Calculated properties

| Crystal | Method | Remark | Result |
|---|---|---|---|
| orthorhombic Rh2O3 (100) with an α-CdP2 (100) overlayer | r²SCAN+rVV10 | - | work of separation 2.06 J/m²; shortest distance across 2.22 Å; interface dipole -0.91 eV |
| Sr (111)/PtSi (011) | r²SCAN+rVV10 | this method failed its lab check | work of separation 2.51 J/m²; contact angle 0 degrees |